DFT results

compound, case, method, remark, "log10 of the rate constant of crossing the barrier in s⁻¹ (from the adsorbed state, 300 °C)", "log10 of the rate constant of crossing the barrier in s⁻¹ (from the adsorbed state, 400 °C)"
amorphous SiO2 with 4.1 OH per nm², "reaction O-SiMe(OMe)2* + H2O → O-SiMe(OH)(OMe)* + MeOH (co-reactant's ligand exchange; following O-H* + SiMe(OMe)3 → O-SiMe(OMe)2* + MeOH; the grafted Si is bonded to one O of the surface), 1.45 nm² cell", transition-state theory on ωB97M-V//r2SCAN+rVV10, r2SCAN+rVV10 missed its lab check on barriers; one patch of a glass that a learned potential made, 1.6, 3.0